Computed values

Crystal; System; Functional; Remark; Result
a 4-atom Re cluster on monolayer WS2; lowest form found, unreacted with the surface; HSE06+D3(BJ)//r2SCAN+rVV10; "the same calculation in r2SCAN+rVV10 missed its lab check; rests on an intact structure that is metastable against reacting with the surface"; "average binding energy per atom of the supported cluster, free-atom reference (positive = bound) 3.73 eV; fragmentation energy into adsorbed clusters of 2 and 2 atoms 4.48 eV"
Al_6 on β-Si3N4(10-10) (4.5 NH2 nm⁻² and 4.5 NH nm⁻²); lowest form found, unreacted with the surface; HSE06+D3(BJ)//r2SCAN+rVV10; the same calculation in r2SCAN+rVV10 missed its lab check; "average binding energy per atom of the supported cluster, free-atom reference (positive = bound) 2.53 eV; fragmentation energy into adsorbed clusters of 4 and 2 atoms 1.64 eV"
4-atom Mn nanocluster on the (101) face of α-cristobalite SiO2 carrying 2.4 Me3SiO groups/nm² and 2.4 OH groups/nm²; lowest form found, unreacted with the surface; rev-vdW-DF2; "the same calculation in r2SCAN+rVV10 missed its lab check; may include a change of the surface itself; an atom lies within the surface; rests on an intact structure that is metastable against reacting with the surface; a cluster changed between flat and heaped in this method; the flat form may be barely stable, or a saddle; its magnetic state differs between methods; the flat form isn't level"; "average binding energy per atom of the supported cluster, free-atom reference (positive = bound) 1.20 eV; fragmentation energy into adsorbed clusters of 2 and 2 atoms 2.40 eV"
a 2-atom Ta cluster on hydroxylated monoclinic HfO2(-111), with 2.3 terminal OH and 2.3 bridging OH per nm²; lowest form found, including any reaction with the surface; HSE06+D3(BJ)//r2SCAN+rVV10; "the same calculation in r2SCAN+rVV10 missed its lab check; it reacts with the surface, and a lower structure may well be missing"; average binding energy per atom of the supported cluster, free-atom reference (positive = bound) 5.30 eV
a 2-atom Mn cluster on Si(111), with one CH3 on each top Si atom; lowest form found, unreacted with the surface; r2SCAN+rVV10; "this method missed its lab check; may include a change of the surface itself; an atom lies within the surface; rests on an intact structure that is metastable against reacting with the surface"; average binding energy per atom of the supported cluster, free-atom reference (positive = bound) 1.15 eV
6-atom Co nanocluster on a bare rutile TiO2(110) support; lowest form found, unreacted with the surface; r2SCAN+rVV10; "this method missed its lab check; depends on the slab's thickness"; average binding energy per atom of the supported cluster, free-atom reference (positive = bound) 3.35 eV
supported Bi_6 cluster on 1L SnS2 (1T polytype); lowest form found, unreacted with the surface; rev-vdW-DF2; the same calculation in r2SCAN+rVV10 missed its lab check; "average binding energy per atom of the supported cluster, free-atom reference (positive = bound) 2.45 eV; fragmentation energy into adsorbed clusters of 4 and 2 atoms 1.28 eV; fragmentation energy into adsorbed clusters of 3 and 3 atoms 1.14 eV"
Rh_2 on clean monoclinic ZrO2(-111); lowest form found, unreacted with the surface; HSE06+D3(BJ)//r2SCAN+rVV10; the same calculation in r2SCAN+rVV10 missed its lab check; average binding energy per atom of the supported cluster, free-atom reference (positive = bound) 3.00 eV
a 2-atom Sn cluster on Ag(111); lowest form found, unreacted with the surface; DFT (PBEsol); "the same calculation in r2SCAN+rVV10 missed its lab check; the program warned about an electronic state"; average binding energy per atom of the supported cluster, free-atom reference (positive = bound) 3.53 eV